Experimentally, As2P2S7 (phase not stated) has a density of 2.61 g/cm³.
Task: estimate the r²SCAN+rVV10 result for As2P2S7 (P2_1/c).
Answer: density 2.66 g/cm³, energy above competing phases -7 meV/atom and cohesive energy 3.39 eV/atom